F on O's site in amorphous Ga-Zn oxide (Ga:Zn = 5:1), at an O site originally bonded to Ga at 1.83 Å, Ga at 1.86 Å, Ga at 1.93 Å
functional: HSE06 (relaxed in HSE06)
remark: a learned potential made the glass; not checked against measurements; one site in one model
Fermi level, counted upwards from the conduction band minimum, at which the ion takes two electrons and parts into a neutral O vacancy and a distant ion (charge +1): -0.11 eV